First-principles data

According to PET-OMat-S (machine-learned potential), Cd$_2$Cl$_{12}$KRbRu$_2$ (C2, #5) has a heat of formation of -1.22 eV per atom.